CdCu₂O₄ [I4₁/a]
functional: DD-RSH-CAM with spin-orbit coupling
theoretical lowest direct band-to-band transition energy minus band gap in DD-RSH-CAM: 0.00 eV